Calculated properties

Crystal  Case  Functional  Remark  Parent-crystal ΔE vs. bulk monoclinic (P21/c) [meV per cation]
a free-standing (210) film of 3 cation layers cut from antipolar orthorhombic (Pbca) Hf0.5Zr0.5O2  indexed on a 10.0 × 5.2 × 5.1 Å cell, Hf and Zr in alternate planes, bare  r2SCAN on r2SCAN+rVV10 geometries  not checked against measurements  41.3
a free-standing (111) film of 5 cation layers cut from cubic (Fm-3m) ZrO2  with 4 H2O taken up on each face per 45 Å² cell  r2SCAN on r2SCAN+rVV10 geometries  not checked against measurements  167.6
polar o-phase (Pca21) HfO<sub>2</sub> (101) film with 8 layers of metal ions and vacuum on both sides  top and bottom surfaces each with 3 adsorbed H<sub>2</sub>O per 36 Å² cell, polar direction c  r2SCAN on r2SCAN+rVV10 geometries  not checked against measurements  61.7